Simulation summary

Calculations on GeV3O9 [Cc] with r2SCAN+U yield a calculated band gap of 0.62 eV. With DFT (r2SCAN), we obtain for the (101) facet of orthorhombic Ni$_2$Ge (ISPIN = 1) a surface energy of 1.54 J/m².